At the RPBE ΔSCF on r²SCAN+rVV10 geometries level, a Ru atom (bonded to 7 C, and to 2 Al of the surface) of intact adsorbed tricarbonyl(2,3-dimethylbutadiene)ruthenium on bare RuAl(110) (coverage 1.00 per nm²) (remark: its lab check passed, but had no case like this; at best metastable, as a reacted form is lower; less sure for a transition metal in a compound) shows a Ru 3d5/2 CLS relative to the substrate component of 1.56 eV.